r2SCAN+rVV10 gives a C atom (in C3H9O3Si; bonded to 3 H and Si; one of 2 alike) of the adsorbed product of the step O-SiMe3* + O3 → O-SiMe2(CH2-OOOH)* (earlier: SiMe3(NMe2) binds at O-H and loses NMe2 as HNMe2) on α-cristobalite SiO<sub>2</sub>(101) surface with 4.9 single silanol groups per nm² (adsorbed at a surface density of 0.61 × 10¹⁴ per cm²) (remark: the product may have lower forms) an interatomic distance between bonded C and H atoms of 1.09 Å, an interatomic distance between bonded C and Si atoms of 1.85 Å and a vertical offset Δz from the highest non-H atom of the pre-adsorption surface of 1.6 Å.